{"formula": "Zn3Cd3Sn5GeAs12", "sg": "P1", "xc": "CAM-B3LYP", "remark": "doubtful: it includes the strain energy of another functional's geometry", "energy of mixing from ZnCdGe2As4 and ZnCdSn2As4 in the P1 structure [meV/atom]": 4.657}
{"formula": "Zn3Cd3SnGe5As12", "sg": "P1", "xc": "r²SCAN", "energy of mixing from ZnCdGe2As4 and ZnCdSn2As4 in the P1 structure [meV/atom]": 2.808}